DFT results

We ran DFT-PBE on tetragonal WO3 (P4/ncc) (+3% biaxial (100) strain at constant perpendicular cell length) (remark: doubtful) and found that its mean electron mass is 0.26 electron masses. Experiment gives unstrained WO3 (P21/c) an electron mass of 0.9 m_e (298 K, approximate value).

When ZnMgO2 (C2/m) is calculated with DFT-r2SCAN, the mean electron mass is 0.30 electron masses.

When BSb (F-43m) is calculated with LDA (VWN), the mean electron mass is 0.32 electron masses.

When Ga2B2N3As (Pmm2) (at 2 GPa) is calculated with rev-vdW-DF2, the mean electron mass is 0.50 electron masses.

We ran SCAN on CHfSiO6 (P1) (+3% biaxial strain in the (100) plane) (remark: doubtful) and found that its mean electron mass is 2.23 electron masses.

We ran PBE+D4 on a sheet of InTe (on the lattice of InSe) and found that its mean electron mass is 0.34 electron masses.

When SnTiCa2O6 (P4/mmm) is calculated with DFT-PBE (remark: doubtful), the mean electron mass is 0.64 electron masses.

When Zr3HfO8 (Pmmm) (fixed HfTi3O8 cell) is calculated with vdW-DF-C09 (remark: doubtful), the mean electron mass is 0.67 electron masses.

When CdZnBr2I2 (Pmm2) is calculated with PBE+D3(BJ), the mean electron mass is 0.26 electron masses.

We ran PW91 on BiScO2Se (I4mm) and found that its mean electron mass is 0.33 electron masses.

When GeSi2N4 (Cc) (-3% biaxial (001) strain at constant perpendicular cell length) is calculated with GFN1-xTB (tight binding), the mean electron mass is 0.86 electron masses.

We ran DFT-PBE on VTaLi2O6 (P4/m) (remark: doubtful) and found that its mean electron mass is 0.56 electron masses.

When W3MoTe8 (P-6m2) (+2.4% uniaxial strain along [11-20], other dimensions held) is calculated with rev-vdW-DF2 (remark: doubtful), the mean electron mass is 0.83 electron masses.

When SnPbSTe (R3m) is calculated with mBJ, the mean electron mass is 0.42 electron masses.

We ran AM05 on Sr3Zr2TiO9 (Cmmm) (+0.75% shear strain between [010] and [100]) (remark: doubtful: the cell may not be fully relaxed) and found that its mean electron mass is 0.61 electron masses.

When a 2D sheet of Sn3S2Se4 is calculated with optB88-vdW (remark: doubtful), the mean electron mass is 0.35 electron masses.